DFT results

MN12-SX run on CrIrTe (Cmcm) finished: density of states within about 0.2 eV of the Fermi energy = 0.176 states/eV per atom
r²SCAN run on Ga3Al3N5P (Pmm2), -1% uniaxial strain along [010] (remark: doubtful: the average over energy may be far from the value at the Fermi level itself, and can even change the other way) finished: density of states within about 0.4 eV of the Fermi energy = 0.032 states/eV per atom